First-principles data

Calculations on a neutral vacant Br site (Va_Br) in PbFCl-type bismuth oxybromide (24-atom supercell, referenced to the pure elements) with HSE06+D3(BJ) (remark: doubtful: it includes the strain energy of another functional's geometry) yield an energy of formation of 3.77 eV.